Computed values

crystal & symmetry & method & result \\
\hline
Ru2VSb & Fm-3m & r2SCAN meta-GGA & mass density 10.33 g/cm3; decomposition energy ΔEd (compound minus competing phases) 72 meV/atom; cohesive energy per atom 5.17 eV per atom \\
Sr2MgO2Cl2 & C2/m & r²SCAN+rVV10 & ΔEf -2.84 eV per atom \\